Simulation summary

Sr2LaTa3O11 [Immm] by DFT-r2SCAN -> modulus of rigidity (G) 72.9 GPa, E-modulus 185 GPa, Poisson's coefficient ν 0.27, ρ_calc 7.04 g/cm^3, hydrostatic bulk modulus 124 GPa, universal anisotropy index A^U 1.1
Ta2CP [P63/mmc] by DFT-r2SCAN -> modulus of rigidity (G) 156 GPa, E-modulus 388 GPa, Poisson's coefficient ν 0.24, ρ_calc 12.5 g/cm^3, hydrostatic bulk modulus 250 GPa, universal anisotropy index A^U 0.36
Eu2Cu(SO4)2(TeO3)2 [P-1] by DFT-r2SCAN -> modulus of rigidity (G) 30.6 GPa, E-modulus 77.4 GPa, Poisson's coefficient ν 0.26, ρ_calc 5.23 g/cm^3, hydrostatic bulk modulus 52.9 GPa, universal anisotropy index A^U 1.0
Mn2Pd3Al [P2/m] by DFT-r2SCAN -> modulus of rigidity (G) 54.2 GPa, E-modulus 145 GPa, Poisson's coefficient ν 0.34, ρ_calc 8.67 g/cm^3, hydrostatic bulk modulus 145 GPa, universal anisotropy index A^U 2.6